Formula; Symmetry; System; Theory; Remark; Result
monoclinic ZrO2; -; Al on the Zr site, charge -1, atom: O with 3 Zr at 2.06 to 2.12 Å, 2.8 Å from the defect; r²SCAN ΔSCF; such values missed their lab check; "O 1s BE shift referenced to the same crystallographic site in the pristine host -0.78 eV; O 1s XPS chemical shift vs. the mean of all oxygen sites in the defect-free crystal -0.56 eV; initial-state term of ΔEB(O 1s) (defective minus perfect crystal, same site) -0.80 eV; screening contribution to the O 1s binding-energy shift with respect to the corresponding site in the pristine crystal 0.02 eV"
reaction hfac* + O* → CF3C(O)CC(CF3)O* + OH* on Rh(111); -; hfac: hexafluoroacetylacetonate; RPBE//rev-vdW-DF2; -; E_act vs. separately adsorbed reactants 1.03 eV
amorphous In-Ga-Zn-O (In:Ga:Zn = 2:1:2); -; Ga atom (bonded to 4 O at 1.80 to 1.86 Å), defect-free quenched configuration #1; HSE06 on r²SCAN geometries; "such values missed their lab check; a learned potential made the glass"; ⁷¹Ga C_Q 18.2 MHz
low-density a-InGaZnO4 (ρ = 4.75 g/cm³); -; "O atom (bonded to 1 In, 1 Ga and 2 Zn; 2.93 Å from the defect) at an O vacancy holding one H (charge +1; as H on metal; the missing O was bonded to 2 In and 1 Zn; nearest metals In at 1.7 Å, In at 2.4 Å, Ga at 3.1 Å, Zn at 3.3 Å and In at 3.6 Å)"; DFT-r2SCAN; "such values missed their lab check; a learned potential made the glass"; "nuclear quadrupole coupling constant C_Q of ¹⁷O 3.04 MHz; EFG asymmetry parameter η 0.15"
one titanium atom on free-standing monolayer 1H-WSe2 with a vacancy of one tungsten and three of its selenium neighbours (cut from the upper face); -; -; RPBE on r²SCAN+rVV10 geometries; "not checked against measurements; assumes that the spin changes freely; leaving the opening costs more"; "top-to-bottom penetration barrier (Eb) from the as-landed adsorbed state 0.02 eV; permeation barrier through the sheet from the lower side, relative to the adsorption site where the atom lands 0.00 eV"
Mo; #229; interstitial sulfur atom at the 71° 1/2⟨111⟩ dislocation (mixed character), slip vector 1/2⟨111⟩ on (110), line sense along ⟨111⟩, one defect per 8.1 Å of dislocation length; DFT-PBEsol; the same calculation in r2SCAN missed its lab check in other metals; binding energy to the dislocation (positive = attractive) 4.75 eV
bixbyite In2O3; -; interstitial Ru atom; r²SCAN with HSE06 band edges; "a lower state may be missing; an unsure finite-size correction; such peaks were too low in GaN"; emission peak energy for radiative hole capture in charge state +2 0.88 eV
bare Co(0001); -; "surface Co atom (bonded to 9 Co, and to Cl and Hf of the adsorbate; 0.1 Å above the adsorbate-free surface's top heavy atom; one of 2 alike) beside intact adsorbed HfCl4, coverage 1.19 per nm²"; r²SCAN+rVV10; -; "smallest bonded Co–Co distance 2.46 angstrom; longest Co–Co bond length 2.51 angstrom; d(Co–Cl_ads) 2.53 angstrom; d(Co–Hf_ads) 3.13 angstrom"
interstitial O in amorphous In-Ga-Zn oxide (In:Ga:Zn = 1:3:6); -; at a site where it rests at charge 0 as a peroxide ion, with O bonded to Zn at 1.92 Å, Zn at 1.95 Å, Zn at 2.24 Å, and O bonded to Zn at 1.98 Å, Zn at 2.10 Å; HISS; "a learned potential made the glass; not checked against measurements, and a related check on crystals missed; one site in one model; includes a lasting rearrangement of the glass"; "Ec − ε(0/-2) 1.40 eV; ε(0/-2) − Ev 2.37 eV"
chlorine substituting for oxygen in amorphous indium gallium zinc oxide (In:Ga:Zn = 1:1:2); -; O site originally coordinated by Ga (1.90 Å), two Zn (2.08 and 2.25 Å) and In (2.09 Å); HSE06 (relaxed in HSE06); "a learned potential made the glass; not checked against measurements; one site in one model"; "reaction energy for filling the oxygen vacancy with ½Cl2 (charge state 0 → +1, Fermi level at the CBM, negative if favorable) -1.36 eV; reaction energy for filling the oxygen vacancy with ½Cl2 (charge state +2 → +1, Fermi level at the CBM, negative if favorable) -1.62 eV"
LiCu2Si; #225; -; TASK; not checked against measurements; "ballistic conductance per unit area across the (001) plane 0.802 ×10¹⁵ S/m²; ballistic conductance per unit area across the (110) plane 0.808 ×10¹⁵ S/m²; ballistic conductance per unit area across the (111) plane 0.833 ×10¹⁵ S/m²; ballistic conductance per area, mean over all planes 0.815 ×10¹⁵ S/m²"
amorphous In-Ga-Zn oxide (In:Ga:Zn = 2:1:1); -; "O vacancy (charge +1; the missing O was bonded to 2 In and 1 Ga; nearest metals In at 1.9 Å, Ga at 2.2 Å, In at 2.2 Å, Zn at 3.8 Å and In at 3.9 Å)"; LAK on r²SCAN geometries; "not checked against measurements; a learned potential made the glass; this form is never the stable one in HSE06"; "rms EPR linewidth ΔB_rms (whole pattern, In, Ga and H hyperfine structure) 363.5 mT; overall ESR hyperfine broadening from In, Ga and H nuclei (standard deviation σ, single dominant nucleus excluded) 5.3 mT; normalized participation ratio of the spin density (~170-atom cell) 0.039"
polar orthorhombic (Pca21) HfO2; -; biaxially strained (+2%) (001) film, monodomain state, direction 1 the long axis and direction 3 the polar axis, with P measured from fluorite; DFT (LDA); not checked against measurements; "stiffness tensor element c11 337 GPa; stiffness tensor element c22 396 GPa; stiffness tensor element c33 366 GPa; stiffness tensor element c23 120 GPa; stiffness tensor element c13 100 GPa; stiffness tensor element c12 114 GPa"
zinc-blende GeSi; F-43m; Pd on Ge's site, ordered model, neutral; r²SCAN + T-matrix and Boltzmann transport; "this method missed its lab check; rough, as its electronic state depends on the k-points; the real, disordered material conducts heat much less well; rough, as an atom is too loosely held to be harmonic"; "critical defect concentration for a 10% drop in κL at room temperature 5.4e+17 cm⁻³; critical defect concentration for a 50% drop in κL at room temperature 1.1e+19 cm⁻³"
clean W(110); -; "reaction Hf(NMe2)4 → Hf(NMe2)3* + NMe2* (Hf(NMe2)4 = tetrakis(dimethylamido)hafnium) at a full inhibitor layer of 1,3-diisopropylimidazol-2-ylidene (bound by IiPr → C9H15N2* + ½ H2; 1.3 per nm²), supercell area of 1.48 nm²"; optB88-vdW//r²SCAN+rVV10; "not checked against measurements; from a constrained structure, not a true saddle; the top may be a constrained point on the way into the layer"; "transition-state energy referenced to the reactants at infinite separation -0.15 eV; activation barrier relative to the adsorbed state 1.10 eV; ETS(inhibited) − ETS(uninhibited), each at its best site 2.82 eV"
Cu; #225; one oxygen atom captured by a single vacancy, vacancy creation plus O insertion from an O2 gas reservoir, O–Cu coordination number 4; RPBE on rescaled r²SCAN geometries; not checked against measurements; "dissolution energy neglecting zero-point vibrations 0.62 eV; E_sol incl. r2SCAN ZPE 0.63 eV"
alpha-Al2O3; R-3c; interstitial Ru, net spin 1 μB at charge +3 and 0 μB at charge +2, in a metastable form at charge +2; DFT-HSE06; such energies were too low in their lab check; "vertical emission energy for radiative capture of an electron by the defect in charge state +3 4.67 eV; E_opt (vertical), electron photoionization to the conduction band from charge +2 6.84 eV; vertical optical emission energy, defect to valence band, charge +2 before capture 1.27 eV; vertical photoionization energy for hole emission from charge state +3 3.44 eV"
a-Ga-Zn-O (cation ratio Ga:Zn = 2:1); -; Ga atom (bonded to 5 O at 1.86 to 1.97 Å), defect-free quenched configuration #2; r²SCAN with semicore states; "such values missed their lab check; a learned potential made the glass"; ⁷¹Ga C_Q 16.4 MHz
intermediate in the aqueous cleavage of the Al-O bond of Al(OH)F(H2O)-OAl(OH)2(H2O) (a cluster model of Al2O3) by HF with H3O⁺; -; "3 further explicit waters, etchant at 1 mol/L, its parts already together, a path on which the metal first binds the new group; at this point: with the bond whole and a new group other than water on the metal"; ωB97M-V/SMD//B3LYP-D4; -; "Wiberg bond index (WBI) for the Al-O bond to the departing group 0.35; IAO partial charge of the central Al 1.52 e; IAO charge on the leaving O -0.89 e"
diamond cubic Si; #227; substitutional Be, global-minimum configuration found for each charge state; DFT-HSE06; -; "Fermi level above EV at which the stable charge state changes between -1 and -2, for a hydrostatic volume change of -1.5% 0.402 eV; Fermi level above EV at which the stable charge state changes between -1 and -2, for a hydrostatic volume change of +1.5% 0.420 eV; Ev-referenced -1/-2 charge-state transition energy at -2% biaxial strain in the (001) plane, most favourable orientation 0.389 eV; Ev-referenced -1/-2 charge-state transition energy at +2% biaxial strain in the (001) plane, most favourable orientation 0.328 eV; (-1/-2) charge transition level above the VBM at -1% strain under uniaxial stress along [110], most favorable defect orientation 0.387 eV; (-1/-2) charge transition level above the VBM at +1% strain under uniaxial stress along [110], most favorable defect orientation 0.398 eV"
lone hafnium adatom on monolayer MoS2; -; -; r²SCAN+rVV10; "this method missed its lab check on metal adatoms; one such structure, met by chance"; E_ads (free-atom reference) after it has entered or rearranged the surface -4.608 eV
gaseous SbEt2⁻; -; singlet, anion of: diethylantimony; ωB97X-D3(BJ); -; "distance between the central Sb atom and a coordinating C atom 2.195 angstrom; C–Sb–C interatomic angle 93 degrees"
a-In-Ga-O (cation ratio In:Ga = 1:1); -; "O atom (bonded to 1 In and 2 Ga; 3.87 Å from the defect) at an O vacancy holding one H (charge +1; as H on metal; the missing O was bonded to 1 In and 2 Ga; nearest metals Ga at 1.8 Å, Ga at 2.2 Å, In at 2.5 Å, Ga at 2.8 Å and In at 3.6 Å)"; DFT-r2SCAN; "not checked against measurements; a learned potential made the glass; without the cell's charged background, about 0.2 eV higher per unit of positive charge; with the core hole its sign may differ"; "O 1s binding energy shift in the initial-state approximation, relative to the O mean in the pristine film 0.03 eV; initial-state chemical shift of the O 1s XPS binding energy from the same atom's defect-free value 0.00 eV"
CCN* → C2* + N* on the Si-terminated C54-TiSi2(111) surface; -; -; RPBE//rev-vdW-DF2; "the surface itself rearranges; a much lower path may exist"; Ea from the adsorbed reactant 1.33 eV
SiH2(NMe2)2 adsorbed on hydroxylated anatase TiO2(001), with 4.7 terminal OH per nm²; -; 0.78 intact molecules per nm²; RPBE-D3//r²SCAN+rVV10; "not checked against measurements; the real surface's reconstruction is left out"; adsorbate binding energy Eb (more negative = stronger binding) -0.97 eV
N2 adsorbed on Ru(0001) precovered with 5.9 NH per nm²; -; 1.02 nm² cell; r²SCAN+rVV10//rev-vdW-DF2; the same calculation in rev-vdW-DF2 missed its lab check on clean surfaces; "adsorption energy ΔE_ads (exothermic negative) -0.94 eV; adsorption energy penalty vs. the clean surface (positive = weaker binding) -0.10 eV"
acidic Si–O hydrolysis (cluster: SiF3-OSi(OH)3, model for: SiO2, etchant: aq. H3O⁺); -; 3 additional explicit waters, etchant concentration 1 mol/L, associative mechanism, alternative to the lowest-energy path located; PBE0-D3(BJ)/SMD//B3LYP-D4; "this method missed its lab check; probably too high, as the hydronium must stay beside the bond"; Gibbs energy of activation at 25 °C taken as the largest increase from the reactants or any preceding minimum 76.6 kJ/mol
Ir; #225; (401)-oriented surface, miscut from (100), without reconstruction; LDA on rescaled PBEsol geometries; not checked against measurements; surface energy 3.6 J m⁻²
an extra K atom in amorphous MgSiO3; -; charge +1, mean over cells; DD-PBE0 on r²SCAN geometries; "not checked against measurements; a learned potential made the glass; a lower path may be missing"; migration barrier over 10 Å from the lowest-energy site 2.76 eV
gas-phase reaction Ta(NtBu)(OtBu)3 → Ta(NtBu)(OtBu)2 + OtBu; -; -; a collision-limit estimate on r²SCAN-D4//PBE0-D3(BJ); not checked against measurements; "upper-bound log10 k(p→∞) at 200 °C, with k in s⁻¹ -30.1; upper-bound log10 k(p→∞) at 300 °C, with k in s⁻¹ -21.0; upper-bound log10 k(p→∞) at 400 °C, with k in s⁻¹ -14.6"
gaseous cyclopentadiene (CpH); -; C atom (bonded to 2 H and 2 C), isolated molecule; r²SCAN ΔSCF on r²SCAN+rVV10 geometries; -; "carbon 1s ionisation energy referred to the vacuum level and calibrated against one measured line 290.94 eV; C 1s BE shift from C with 4 bonded H neighbors in CH4 vapor 0.10 eV; C 1s BE shift, initial-state part (reference: C bonded to 4 H in gas-phase CH4) 0.79 eV; C 1s final-state shift (screening part only) vs. C bonded to 4 H in CH4(g) -0.69 eV"
solid Zr(C14H25N2)2(NMe2)2 (C14H25N2 has SMILES CC(=NC1CCCCC1)[N-]C1CCCCC1); -; crystal of discrete molecules packed in P21/c, 4 f.u. in the primitive cell; rev-vdW-DF2; -; "Zr-N bond length (avg.) 2.232 angstrom; minimum intermolecular H–H distance 2.00 angstrom; smallest intermolecular C–H separation 2.81 angstrom; minimum intermolecular C–C distance 3.69 angstrom"